hydroxylated α-cristobalite SiO₂(101) (single silanols, 4.9 OH/nm²), band of the O-H stretch of weakly hydrogen-bonded OH bonded to Si (the lower in wavenumber of 2 such; one mode per cell) at the reacting site before the step O-H* + Ru(EtCp)(dmpd) → O-Ru(dmpd)* + EtCpH (dmpd = 2,4-dimethylpentadienyl), computational cell 1.6 nm² in area by rev-vdW-DF2 => average bond length for the stretching mode 0.981 angstrom
In-Zn-O in the amorphous phase (In:Zn at. ratio 1:2), Zn atom (bonded to 4 O; 3.30 Å from the defect) at an O vacancy holding one H (charge +1; as H on metal; the missing O was bonded to 3 In and 2 Zn; nearest metals Zn at 1.9 Å, In at 2.1 Å, In at 2.5 Å, In at 2.7 Å and Zn at 2.7 Å) by LAK on r²SCAN geometries (remark: such values missed their lab check; a learned potential made the glass) => C_Q(⁶⁷Zn) -9.0 MHz